Calculated properties

Formula	Space group	Case	Theory	Remark	Result
free-standing (100) film of 5 cation layers cut from body-centred tetragonal (P42/mnm) GaN	-	indexing cell: 5.5 × 5.5 × 3.2 Å, adsorbates: none	PBEsol on r2SCAN+rVV10 geometries	not checked against measurements	surface energy (mean of both faces) 1.21 J/m²; energy relative to the bulk wurtzite (P63mc) phase 377.5 meV per cation; energy of the crystal that it was cut from relative to the bulk wurtzite (P63mc) phase 114.1 meV per cation; magnitude of the difference between its faces' vacuum levels 0.00 eV
α-aluminum fluoride	R3̄c	W atom occupying an Al lattice site, growth conditions chosen to minimise the dopant's formation energy, chemical potentials of 0 eV (W) and -5.36 eV (Al) referenced to the elements	r2SCAN with HSE06 band edges	an unsure finite-size correction; not checked against measurements	formation energy with Fermi level at valence band top (charge +3) -8.60 eV; formation energy with Fermi level at valence band top (charge +2) -7.03 eV; formation energy with Fermi level at valence band top (charge -2) 21.47 eV; formation energy with Fermi level at valence band top (charge -3) 32.82 eV
a-SiO₂	-	one Xe atom, most stable site in a single supercell, center 3.07 Å from the nearest unperturbed host atom, shortest guest–host distance d(Xe–O) = 3.18 Å	PBE0-D3(BJ) on r2SCAN+rVV10 geometries	not checked against measurements; a learned potential made the glass	solution energy (from the free gas, negative if bound) -0.05 eV
ordered Ge₀.₂₅Si₀.₇₅	P4̄m2	Se atom occupying a Ge lattice site, ordered alloy	HSE06	-	distance from the Se atom to its nearest neighbour, Si (charge 0) 2.49 Å; displacement of the Se atom from the lattice site (charge 0) 0.04 Å
cleavage of the Si–O bond by aqueous HF₂⁻ in the Si(OH)₃-OSiH₃ cluster model of SiO₂	-	4 additional explicit H₂O, etchant at 1 mol L⁻¹, associative reaction path	ωB97M-V/C-PCM//B3LYP-D4	this method missed its lab check	Gibbs energy of the reactant complex relative to the separated reactants (25 °C) 15.3 kJ/mol; Gibbs energy of the first transition state relative to the separated reactants (Si-F forms and H transfer, 25 °C) 55.6 kJ/mol; Gibbs energy of the intermediate relative to the separated reactants (adduct, 25 °C) 35.4 kJ/mol; Gibbs energy of the second transition state relative to the separated reactants (Si-O breaks and H transfer, 25 °C) 45.9 kJ/mol; Gibbs energy of the product complex relative to the separated reactants (25 °C) 7.0 kJ/mol
oxygen vacancy in amorphous InGaZnO₄ (cooling rate 270 K/ps)	-	sample #8, 168 atoms	HSE06 + transition-state theory with r2SCAN prefactors	a learned potential made the glass; not checked against measurements; corrected for the glass's own relaxation	log10 of the defect's diffusivity in cm²/s (charge +2, at 100 °C) -19.4; log10 of the defect's diffusivity in cm²/s (charge +2, at 200 °C) -15.7; log10 of the defect's diffusivity in cm²/s (charge +2, at 300 °C) -13.3; log10 of the defect's diffusivity in cm²/s (charge +2, at 400 °C) -11.6
Re₂N	P6₃/mmc	r²SCAN geometry	r2SCAN + SOC + Boltzmann transport with a constant mean free path	the same calculation in r2SCAN missed its lab check	apparent carrier density from the size of the mean Hall coefficient at 295 K 4.65 ×10²² cm⁻³; Hall mobility at 295 K per nm of mean free path 1.20 cm²/(V s)
the gas-phase dissociative ionization e⁻ + Mo(CO)(NO) → Mo(CO) + NO⁺ + 2 e⁻	-	-	PBE0-D3(BJ)//ωB97X-D3(BJ)	not checked against measurements; a ground state's spin is unsure	thermochemical threshold energy at 0 K 12.46 eV
TiO₂ in the rutile structure with Sr on 1 of the Ti sites and F on 2 of the O sites in 8 formula units	-	stress-free orthorhombic cell (Imm2), most stable ordering examined	r2SCAN+rVV10	not checked against measurements	mean bond length of Ti 1.917 Å; shortest bond of Ti 1.811 Å; effective coordination number of Ti 5.2; largest displacement of Ti from its ideal site 0.55 Å; mean bond length of Sr 2.404 Å; shortest bond of Sr 2.338 Å
elementary step SiClCH₃* + * → CH₃* + SiCl* on Ni(111)	-	-	rev-vdW-DF2	this method missed its lab check	activation barrier from the adsorbed reactant 0.81 eV
reaction MoO2Br2(g) + 4 BH3(g) → Mo(s) + 2 BH2Br(g) + 2 BH2OH(g) + H2(g)	-	-	ωB97M(2) with measured sublimation enthalpies	the same calculation in ωB97M-V missed its lab check	reaction enthalpy at 298 K -4.35 eV
the reaction Hf(NH)Br* → Hf(NH)* + Br* on Hf/N-terminated HfN(100)	-	-	rev-vdW-DF2	this method missed its lab check; the program warned about an electronic state	activation barrier from the adsorbed reactant 0.84 eV
Sn_Si defect 3.1 Å beneath the Ni-terminated (100) surface of δ-Ni₂Si	-	lattice parameters b < a < c	BEEF-vdW on rescaled rev-vdW-DF2 geometries	the same calculation in rev-vdW-DF2 missed its lab check on pure metals; the clean slab may be magnetic	substitution energy (Sn taken from solid α-Sn, Si returned to solid Si) 1.76 eV
amorphous InGaZnO_x (In/Ga/Zn molar ratio 3/1/1)	-	O atom (bonded to 2 In and 1 Ga at 1.82 to 2.21 Å), defect-free quenched configuration #4	HSE06 on r2SCAN geometries	such values missed their lab check; a learned potential made the glass; the sign means little, as η is near 1	quadrupole coupling C_Q of ¹⁷O -2.95 MHz
process Rh(O)H(g) + e⁻ → RhH(g) + O⁺(g) + 2e⁻	-	-	PBE0-D3(BJ)//ωB97X-D3(BJ)	not checked against measurements	thermochemical threshold energy at 0 K 17.44 eV
H interstitial near the amorphous Al₂O₃/amorphous InGa₃Zn₂O₈ interface	-	amorphous Al₂O₃ layer, 1.9 Å away from interface 1, bonded to 1 oxygen when the charge is +1 and to 1 gallium when it is -1	HSE06	one site in one model; one charge is only metastable; the H stays a proton, with its electrons on the stack's own atoms; this method missed its lab check; includes rebonding	vertical level above valence band of amorphous InGa3Zn2O8 (charge 0 to +1) 2.01 eV; relaxation energy after the vertical transition (charge 0 to +1) 1.87 eV; mass-weighted displacement ΔQ between the charge states (+1/0) 8.0 amu^½ Å
amorphous HfO₂ surface with an OH density of 6.7 nm⁻²	-	reaction O-H* + HfCp(NMe2)3 → O-Hf(C5H5)(NMe2)2* + HNMe2 (HfCp(NMe2)3 = (cyclopentadienyl)tris(dimethylamido)hafnium) at a full inhibitor layer of aniline (bound by aniline + OH* → C6H6N* + H2O; 4.2 per nm²), less one molecule per cell,, supercell area 1.19 nm², p_gas = 10 Pa	transition-state theory on r2SCAN+rVV10	not checked against measurements; a surface atom is drawn up, over an unknown barrier; an unconfirmed saddle; one patch of a glass that a learned potential made; with estimated vibrations	log10 of the net rate per site in s⁻¹, ignoring competing reactions (150 °C) -15.6; log10 of the net rate per site in s⁻¹, ignoring competing reactions (250 °C) -13.5; log10 of the net rate per site in s⁻¹, ignoring competing reactions (350 °C) -12.2
an O vacancy in amorphous Ga-Zn oxide (Ga:Zn = 2:1)	-	mean over samples	DD-PBE0	a learned potential made the glass; not checked against measurements	long-range migration barrier from the deepest site (charge +2) 1.70 eV
Cu₂O(100) with 5.6 bridging OH per 100 Å² (model for the native oxide on copper)	-	reaction CoCp2 → C10H9Co* + H* (by C-H scission; CoCp2 = bis(cyclopentadienyl)cobalt), supercell area 1.43 nm², p_gas = 10 Pa	transition-state theory on r2SCAN+rVV10	this method missed its lab check on sticking probabilities; a higher saddle may lie on the way; with estimated vibrations	log10 of the prefactor of the reaction from the adsorbed state in s⁻¹ (250 °C) 12.0; log10 of the rate constant of the reaction from the adsorbed state in s⁻¹ (250 °C) 0.4
amorphous In-Ga-Zn oxide (In:Ga:Zn = 2:2:1)	-	O atom (bonded to 3 In and 1 Zn; 3.17 Å from the defect) at interstitial H (charge -1; as a hydroxyl; nearest metals Zn at 2.5 Å, In at 2.7 Å, In at 2.8 Å, Ga at 2.9 Å and Zn at 2.9 Å)	LAK on r2SCAN geometries	such values missed their lab check; a learned potential made the glass; it may ionize in a larger cell; metals trap two of the electrons, and in HSE06 such forms are almost never as stable as charge +1; includes a lasting rearrangement of the glass	quadrupole coupling C_Q of ¹⁷O 2.44 MHz
fcc Cu(110) with one adsorbed Cu atom per cell	-	cell cross-section parallel to the surface: 108 Å²	r2SCAN + Boltzmann transport	this method missed its lab check	diffuseness 1 - p of electron scattering (share of drift momentum lost, 0 if specular) 0.189; added resistivity times thickness per surface of a thick film (averaged over current directions) 2.49 μΩ cm nm; added resistivity times thickness per surface of a thick film (current along [1-10]) 1.53 μΩ cm nm; added resistivity times thickness per surface of a thick film (current along [001]) 3.45 μΩ cm nm; diffuse-scattering cross-section per defect 8.6 Å²; rise in resistivity times thickness over the clean surface's, scaled to one defect per nm² 1.13 μΩ cm nm
gaseous W(CF3)F5⁻	-	doublet, anion of: pentafluoro(trifluoromethyl)tungsten	ωB97X-D3(BJ)	-	lowest Hirshfeld spin population on one lone F on the central W 0.00; highest Hirshfeld spin population on one lone F on the central W 0.07
penetration of atomic boron into the silicon-terminated (111) surface of C54-phase TiSi₂	-	axes a < b < c, 1.5 B atoms/nm², from its most stable site up to 2.15 Å deep to that 2.15 to 4.3 Å deep	BEEF-vdW on rescaled rev-vdW-DF2 geometries	not checked against measurements; the clean surface is partly reconstructed	overall barrier (without zero-point energy) 1.46 eV
amorphous InGaZnO_x (In/Ga/Zn molar ratio 4/2/3)	-	Zn atom (bonded to 4 O; 2.71 Å from the defect) at an O vacancy holding one H (charge +1; as H on metal; the missing O was bonded to 2 In and 2 Ga; nearest metals Ga at 1.8 Å, Ga at 2.1 Å, In at 2.5 Å, In at 2.5 Å and Zn at 3.2 Å)	r2SCAN	such values missed their lab check; a learned potential made the glass; the sign means little, as η is near 1	quadrupole coupling C_Q of ⁶⁷Zn 21.8 MHz; field-gradient asymmetry η 0.98
ordered Hf₀.₅Zr₀.₅O₂	Pc	Hf vacancy, polar orthorhombic phase, Hf and Zr in alternate (001) planes, charge -1, spin 1/2, about C1 symmetry, nucleus: Zr with 7 O at 2.02 to 2.42 Å, 2.42 Å from the atom with the most spin	DD-PBE0 on HSE06 geometries	the state is in doubt	quadrupole coupling eQVzz/h of ⁹¹Zr -53.6 MHz; net spin on the atom (in its Voronoi cell) 0.001 electrons
carbon	Fd3̄m	C knock-on, primary knock-on atom with 4 bonds to C, given 42.8 eV of kinetic energy along [-1 -0.32 -0.49], 54° from head-on with a bonded neighbor, aimed 0.4 Å wide of the C atom 2.9 Å ahead, one 184-atom simulation at 0 K	r2SCAN molecular dynamics	-	potential energy over the perfect crystal's (at 24.88 fs) 35.32 eV; potential energy over the perfect crystal's (at 36.68 fs) 32.06 eV; potential energy over the perfect crystal's (at 53.62 fs) 31.26 eV; potential energy over the perfect crystal's (at 81.84 fs) 29.92 eV; potential energy over the perfect crystal's (at 120.42 fs) 29.07 eV
an isolated pair of neutral Re and Pb atoms	-	lowest electronic state found, relative to the separate atoms	scalar-relativistic r2SCAN	not checked against measurements	interaction energy (1 Å apart) 355.9 eV; interaction energy (1.1 Å apart) 228.3 eV
Si(100)(2×1) with two F atoms per dimer (one on each Si)	-	etch step (*Ge)(*Si)SiF2 + HF(g) → (*Ge)SiF3 + *SiH (HF breaking the Si-Si back bond; once the site has reacted with 1 F2; Ge in place of one of the site's Si neighbours), 1.18 nm² supercell	transition-state theory on HSE06-D3(BJ)//r2SCAN+rVV10 with a ωB97M-V cluster correction	r2SCAN+rVV10 missed its lab check on barriers	log10 of the rate of crossing the barrier in s⁻¹ (from the gas at 1 Torr, per free site, 25 °C) -18.4; log10 of the rate of crossing the barrier in s⁻¹ (from the gas at 1 Torr, per free site, 250 °C) -9.3; log10 of the rate of crossing the barrier in s⁻¹ (from the gas at 1 Torr, per free site, 600 °C) -4.4; log10 of the rate constant of crossing the barrier in s⁻¹ (from the adsorbed state, 25 °C) -13.0; log10 of the rate constant of crossing the barrier in s⁻¹ (from the adsorbed state, 250 °C) -2.1; log10 of the rate constant of crossing the barrier in s⁻¹ (from the adsorbed state, 600 °C) 3.7
gas-phase ion-pair formation e⁻ + GeH3(SiMe3) → GeH2(SiMe3)⁺ + H⁻ + e⁻	-	-	r2SCAN-D4//ωB97X-D3(BJ)	not checked against measurements	thermochemical threshold energy at 0 K 9.69 eV
the gas-phase reaction AuMe(N2) → AuMe + N2	-	-	a collision-limit estimate on ωB97M(2)//PBE0-D3(BJ)	not checked against measurements	log10 of an upper bound on the high-pressure rate constant in s⁻¹ (200 °C) 10.3; log10 of an upper bound on the high-pressure rate constant in s⁻¹ (300 °C) 11.4; log10 of an upper bound on the high-pressure rate constant in s⁻¹ (400 °C) 12.2
isolated H⁰–Sc⁰ atom pair	-	lowest potential curve found, separated-atom asymptote set to zero	scalar-relativistic LDA	not checked against measurements	interaction energy (1.2 Å apart) 0.050 eV; interaction energy (1.3 Å apart) -1.147 eV; interaction energy (1.4 Å apart) -1.935 eV
gaseous RuCp2	-	-	ωB97X-D3(BJ)	-	dipole moment 0.00 D